DFT results

When the reaction CH3CH(CH)NC(CH3)N* + O* → CH3CH(C)NC(CH3)N* + OH* on Co(0001) is calculated with rev-vdW-DF2 (remark: this method missed its lab check), the E_a relative to separately adsorbed reactants is 1.36 eV.

When MoO(OH)I₂* + H* -> MoOI₂* + H₂O* on Mo (111) is calculated with optB88-vdW//rev-vdW-DF2 (remark: the same calculation in rev-vdW-DF2 missed its lab check; the barrier may be far too high, as the path may not begin at the reactant's lowest pose; probably too high; only an estimate, as no saddle converged), the E_a relative to separately adsorbed reactants is 2.53 eV.

We ran optB88-vdW//rev-vdW-DF2 on the reaction CH3C(O)NCH* + O* → CH3C(O)NC* + OH* on Ir(111) (remark: the same calculation in rev-vdW-DF2 missed its lab check) and found that its E_a relative to separately adsorbed reactants is 1.38 eV.

We ran optB88-vdW//rev-vdW-DF2 on the reaction Ni(EtCp)2* + O* → Ni(cyclo[C(CHCH3)CHCHCHCH])(EtCp)* + OH* on Ni(111) (remark: the same calculation in rev-vdW-DF2 missed its lab check; the barrier may be too low, as DFT didn't follow the whole path) and found that its E_a relative to separately adsorbed reactants is 0.94 eV.

When CH₃C(O)CHCHC(CC)CC* + O* -> CH₂C(O)CHCHC(CC)CC* + OH* on Ru (101̄1) is calculated with r2SCAN+rVV10//rev-vdW-DF2 (remark: the same calculation in rev-vdW-DF2 missed its lab check; the barrier may be too low, as DFT didn't follow the whole path; the barrier may be far too high, as the path may not begin at the reactant's lowest pose), the E_a relative to separately adsorbed reactants is 1.37 eV.

When the conversion of TiF₂* + H* to TiF* + HF* on the Si termination of C49-TiSi₂(021) (cell axes a < c < b) is calculated with rev-vdW-DF2 (remark: this method missed its lab check; the surface itself rearranges; the saddle is only one stage's, and another may be higher; DFT didn't follow the whole path), the E_a relative to separately adsorbed reactants is 1.74 eV.

When the surface step TiF₄* + AlI₂* → AlFI₂* + TiF₃* on the aluminum-terminated (110) face of Al₃Ti is calculated with optB88-vdW//rev-vdW-DF2 (remark: the same calculation in rev-vdW-DF2 missed its lab check), the E_a relative to separately adsorbed reactants is 0.64 eV.

When CHCHCHCHCH* + O* -> CHCHCHCHC* + OH* on W (110) is calculated with r2SCAN+rVV10//rev-vdW-DF2 (remark: the same calculation in rev-vdW-DF2 missed its lab check), the E_a relative to separately adsorbed reactants is 1.28 eV.